DFT results

compound & space group & theory & remark & net moment [μB/atom] \\
\hline
CrO(SeO4) & C2/c & r2SCAN+rVV10 & - & 0.29 \\
RbGe3NbO9 & P-6c2 & DFT-r2SCAN & - & 0.00 \\
Fe2AsSe3 & C2/m & DFT-r2SCAN & - & 0.00 \\
elpasolite K$_2$LiAlF$_6$ & - & DFT-r2SCAN & - & 0.00 \\
Sr$_5$Lu$_8$O$_{17}$ & No. 12 & r2SCANh & - & 0.00 \\
Gd$_2$Cu$_2$InH$_2$ & No. 127 & DFT-r2SCAN & - & 0.00 \\
TmLuS3 & R3 & DFT-r2SCAN & 4f moments left out & 0.00 \\
monoclinic dibarium titanate & - & DFT-HSE06 & - & 0.00 \\